gaseous AlMe(OMe)2, name: dimethoxo(methyl)aluminium
functional: G0W0@ωB97X-D3(BJ)//ωB97X-D3(BJ)
remark: not checked against measurements
negative of the energy of occupied level 2 relative to vacuum, counted from the highest, degenerate levels grouped: 10.7 eV
negative of the energy of occupied level 3 relative to vacuum, counted from the highest, degenerate levels grouped: 11.0 eV
negative of the energy of occupied level 4 relative to vacuum, counted from the highest, degenerate levels grouped: 11.9 eV
negative of the energy of occupied level 5 relative to vacuum, counted from the highest, degenerate levels grouped: 14.1 eV
negative of the energy of occupied level 6 relative to vacuum, counted from the highest, degenerate levels grouped: 15.0 eV
negative of the energy of occupied level 7 relative to vacuum, counted from the highest, degenerate levels grouped: 15.2 eV

gaseous ZnMe(NMe2), name: (dimethylamido)(methyl)zinc
functional: G0W0@ωB97X-D3(BJ)//ωB97X-D3(BJ)
remark: not checked against measurements
negative of the energy of occupied level 2 relative to vacuum, counted from the highest, degenerate levels grouped: 10.3 eV
negative of the energy of occupied level 3 relative to vacuum, counted from the highest, degenerate levels grouped: 11.6 eV
negative of the energy of occupied level 4 relative to vacuum, counted from the highest, degenerate levels grouped: 12.8 eV
negative of the energy of occupied level 5 relative to vacuum, counted from the highest, degenerate levels grouped: 13.5 eV
negative of the energy of occupied level 6 relative to vacuum, counted from the highest, degenerate levels grouped: 13.6 eV
negative of the energy of occupied level 7 relative to vacuum, counted from the highest, degenerate levels grouped: 14.6 eV

gaseous MgF(NH2), name: amidofluoromagnesium
functional: G0W0@ωB97X-D3(BJ)//ωB97X-D3(BJ)
remark: not checked against measurements
negative of the energy of occupied level 2 relative to vacuum, counted from the highest, degenerate levels grouped: 12.9 eV
negative of the energy of occupied level 3 relative to vacuum, counted from the highest, degenerate levels grouped: 13.4 eV
negative of the energy of occupied level 4 relative to vacuum, counted from the highest, degenerate levels grouped: 14.2 eV
negative of the energy of occupied level 5 relative to vacuum, counted from the highest, degenerate levels grouped: 15.7 eV
negative of the energy of occupied level 6 relative to vacuum, counted from the highest, degenerate levels grouped: 25.4 eV
negative of the energy of occupied level 7 relative to vacuum, counted from the highest, degenerate levels grouped: 34.3 eV